Within HSE06 hybrid DFT, Ge on Al's site next to Si on Al's site in wurtzite AlN in P63mc (charge +1, spin 1/2, about Cs symmetry, nucleus: Al with 4 N at 1.88 to 1.90 Å, 3.16 Å from the atom with the most spin, mean of 2 alike) (remark: this charge is never the stable one; the sign means little, as η is near 1) is found to have a quadrupole coupling eQVzz/h of ²⁷Al of -2.26 MHz and a field-gradient asymmetry η of 0.92.